Computed values

TPSS predicts that a neutral Cu monovacancy (VCu) in stannite Cu2CdSnS4 in I-42m (vs. pure elements, 32 atoms/cell) (remark: doubtful: it includes the strain energy of another functional's geometry) has a formation energy E_f of 0.35 eV. DFT (PBEsol) predicts that neutral antisite Pt on the Ni sublattice (PtNi) (next to 4 Fe and 8 Ni) in FePtNi6 in P4/mmm (vs. pure elements, 32 atoms/cell) has a formation energy E_f of -0.19 eV.